Calculated properties

When the Y–Y complex (Y(La)–Y(La)) in hexagonal lanthanum oxide in P-3m1 (charge -1, spin 1/2, about C1 symmetry, nucleus: Y with 7 O at 2.23 to 2.78 Å, part of the defect, 7.2 Å from the atom with the most spin) is calculated with r2SCAN on HSE06 geometries (remark: the defect's images may have set the spin's place; the isotropic part lacks core polarization), the ⁸⁹Y isotropic hyperfine coupling constant is 0.22 MHz and the A_dip(⁸⁹Y) (A∥ = A_iso + 2A_dip) is 0.02 MHz.